Simulation summary

According to ωB97X-D3(BJ), the RhH(PF₃)₃···HI precursor complex on the gas-phase oxidative-addition pathway to RhH₂I(PF₃)₃ (singlet state) has a r(I–H) of the scissile bond of 1.61 Å, a Mayer bond order for the iodine–hydrogen bond that undergoes cleavage in the reaction of 0.96, a separation of the rhodium and iodine atoms between which the reaction forms a bond of 2.72 Å, a Rh–I Mayer BO (bond made in the reaction) of 0.53, a separation of the rhodium and hydrogen atoms between which the reaction forms a bond of 3.43 Å and a Rh–H Mayer BO (bond made in the reaction) of 0.00.